Computed values

crystal & space group & system & theory & remark & result \\
\hline
CsGdTe4 & P4/nbm & (100) surface, 6.8 Å film & PBEsol+U+SOC & - & maximum local spin moment 6.875 μB; maximum on-site orbital magnetic moment (absolute value) 0.002 μB \\
CrSbS$_{3}$ & #62 & (001) slab, 18.8 Å thick film & mBEEF & - & maximum local spin moment 3.124 μB \\
SnLa$_{2}$SrO$_{6}$ & #14 & Nb$_\text{Sn}$, 1/4 substitution & r2SCAN meta-GGA & doubtful & maximum local spin moment 0.486 μB \\
MoVF$_{6}$ & #148 & (10-10) slab, 7.4 Å thick film & LDA+U & - & maximum local spin moment 2.409 μB \\
MnSb$_{4}$Se$_{7}$ & #12 & - & r2SCAN meta-GGA & not the ground state & maximum local spin moment 4.501 μB \\
NbNi8 & - & (100) film, about 11 Å thick ({110} on the underlying cubic axes), with Cu for the outermost Ni & DFT-LDA & doubtful: the smearing may have much effect on the result & maximum local spin moment 0.002 μB \\
CoMnTiGe & #216 & (110) slab, 4.1 Å thick film & rev-vdW-DF2 & doubtful & maximum local spin moment 2.030 μB \\
MnRaSbF & #129 & - & HSE03 & not the ground state & maximum local spin moment 4.450 μB \\
Ti2PtCuAl2 & P-6m2 & Mn substituting for Ti, 1 in 16 & HSEsol & - & maximum local spin moment 4.246 μB \\
BiGdO$_{4}$ & #14 & (001) slab, 11.6 Å thick film & HSE06 hybrid DFT & - & maximum local spin moment 6.923 μB \\
VAl$_{2}$O$_{5}$ & #63 & (001) slab, 9.6 Å thick film & N12 & - & maximum local spin moment 0.947 μB \\
TiSi$_{4}$C$_{5}$ & #44 & neutral Va$_\text{Ti}$, periodic cell with 50 atoms & DFT (PBEsol) & doubtful: two programs disagree under PBEsol & maximum local spin moment 0.418 μB \\
Ga3Al4P6As & Cm & neutral Al vacancy (site 1 of 4), 28-atom cell & PBEsol+D3 & - & maximum local spin moment 0.326 μB \\
SnFeMnTa & #216 & (110) slab, 10.7 Å thick film & r2SCAN+rVV10 & - & maximum local spin moment 3.764 μB \\
pseudobrookite-type Ti$_{2}$FeO$_{5}$ & - & (001) slab, 20.0 Å thick film & DFT (PBEsol) & - & maximum local spin moment 3.423 μB \\
VO2 & I4/m & - & HSE03 & - & maximum local spin moment 0.882 μB \\